DFT results

- non-crystalline In-Ga oxide of metal composition In:Ga = 3:1, In atom (neighbours O at 2.14, 2.20, 2.21, 2.33, 2.41 and 2.48 Å; H at 1.84 Å; nearest metal In at 3.33 Å; 1.84 Å from the defect) at interstitial H (charge -1; as H on metal; nearest metals In at 1.8 Å, In at 2.0 Å, Ga at 2.8 Å, In at 3.0 Å and Ga at 3.7 Å): HSE06 on r2SCAN geometries (remark: such values missed their lab check, which had only other elements; a learned potential made the glass; usually not the lowest form at this charge) indium-115 quadrupolar coupling C_Q 219 MHz, asymmetry parameter of the nuclear quadrupole interaction 0.60
- amorphous In-Ga oxide (In:Ga = 1:5), In atom (neighbours O at 2.08, 2.10, 2.27 and 2.46 Å; H at 2.19 Å; nearest metal Ga at 2.67 Å; 1.89 Å from the defect) at an O vacancy holding one H (charge 0; as H on metal; the missing O was bonded to 1 In and 2 Ga; nearest metals In at 1.9 Å, Ga at 2.0 Å, Ga at 2.3 Å, Ga at 3.2 Å and Ga at 3.6 Å): LAK on r2SCAN geometries (remark: not checked against measurements; a learned potential made the glass; the isotropic part lacks core polarization; this form is never the stable one in HSE06) isotropic hyperfine parameter a for In-115 2385 MHz, ¹¹⁵In A-tensor principal value (smallest by absolute value) 2305 MHz, principal value of A(¹¹⁵In) with the second-largest magnitude 2307 MHz, ¹¹⁵In hyperfine coupling tensor principal component (largest in magnitude) 2544 MHz
- self-trapped-hole peroxide state (q = +2) in a-In-Ga-Zn-O with In:Ga:Zn = 3:1:2, on atoms within a few Å of an O site at the top of the valence band, originally bonded to Ga at 1.97 Å, Zn at 1.97 Å, Zn at 2.01 Å, Zn at 2.03 Å, Fermi level at the conduction band minimum, against the perfect film: HISS (remark: a learned potential made the glass; not checked against measurements, and a related check on crystals missed; one site in one model) defect formation energy E^f[X^q] for q = +2 3.49 eV
- Si-N bond-breaking reaction in wet etching of silicon nitride by aqueous H3PO4 plus H3O⁺ (cluster model Si(NH2)2F-NHSiH3), associative route in 1 M pre-associated etchant with 3 extra explicit solvent waters: ωB97M-V/SMD//B3LYP-D4 (remark: this method missed its lab check) complexation free energy at 25 °C (reactant complex minus separated reactants) -15.6 kJ/mol, Gibbs free energy of the first intermediate (adduct) relative to the separated reactants at 25 °C -45.0 kJ/mol, Gibbs free energy change from the isolated reactants to the second transition state (involving 3 H transfers) at 25 °C -37.4 kJ/mol, Gibbs free energy change from the separated reactants to the second intermediate, an adduct, at 25 °C -84.7 kJ/mol, free energy of the Si–O bond-forming transition state TS3 relative to the isolated reactants at 25 °C -41.7 kJ/mol, ΔG(INT3, adduct) vs. separated reactants at 25 °C -87.9 kJ/mol
- aqueous Si–O cleavage reaction between NH2OH (reacting at its O site) and SiF3-OSi(OH)3 (a molecular model of SiO2), associative attack at 1 molar etchant, with 3 more water molecules included explicitly: r2SCAN-D4/SMD//B3LYP-D4 (remark: this method missed its lab check; a lower path may exist) ΔG‡(25 °C, largest rise from reactants or any earlier minimum) 40.3 kJ/mol, decadic logarithm of the Eyring–Polanyi rate per bond in s⁻¹ at 25 °C with etchant at 1 mol dm⁻³ 5.7
- amorphous HfO2 surface with an OH density of 6.7 nm⁻², tetrakis(dimethylamido)hafnium adsorbed on a full inhibitor layer of methanethiol (bound by MeSH + OH* → CH3S* + H2O; 3.3 per nm²), less one molecule per cell,, 1.19 nm² surface unit cell: transition-state theory on rev-vdW-DF2//r2SCAN+rVV10 (remark: not checked against measurements; one patch of a glass that a learned potential made; with estimated vibrations) Arrhenius desorption activation energy of the intact molecule at 250 °C 0.98 eV, base-10 logarithm of the rate constant for desorption of the intact molecule in s⁻¹ at 150 °C 7.3, base-10 logarithm of the rate constant for desorption of the intact molecule in s⁻¹ at 250 °C 9.6, base-10 logarithm of the rate constant for desorption of the intact molecule in s⁻¹ at 350 °C 11.1
- bare (110)-oriented molybdenum surface, Cl atom (bonded to 3 Mo of the surface; one of 2 alike) of reacted TaCl5 (split into Cl3Ta (on Mo) and 2 × Cl (on Mo)), coverage 0.89 × 10¹⁴ cm⁻²: r2SCAN ΔSCF on r2SCAN+rVV10 geometries (remark: its lab check passed, but had no case like this; other products may be lower) Cl 2p3/2 binding energy (referenced to the Fermi level, calibrated to one measured line) 199.43 eV
- elemental silicon, Tc_i center, charge 0, spin 1/2, about D2d symmetry, nucleus: Si with 4 Si at 2.35 to 2.39 Å and 1 Tc at 2.74 Å, 2.74 Å from the atom with the most spin, mean of 4 alike: HSE06 hybrid DFT (remark: sensitive to the k-mesh; the isotropic part lacks core polarization) ²⁹Si principal hyperfine coupling constant (smallest in magnitude) 13.0 MHz, median-magnitude eigenvalue of A(²⁹Si) 15.0 MHz, silicon-29 hyperfine interaction along the principal axis of strongest coupling 15.8 MHz